Task: estimate the DFT-PBEsol result for Ba2LaBiO6 in Fm-3m.
Answer: average volume per atom 17 A^3/atom

Q: What does DFT-PBE give for alpha-AgSbS₂ in C2/c?
A: The calculated band gap Eg is 1.4 eV.
As measured, it has a band gap of 1.7 eV (miargyrite).